DFT results

compound  space group  functional  remark  energy relative to the composition-weighted average of CsBr2 and CsI2 in their C2/m forms [meV/atom]
monoclinic ordered CsI1.5Br0.5  Cm, monoclinic  CAM-B3LYP  doubtful: the cell and its end members may not have kept one structure  -27.49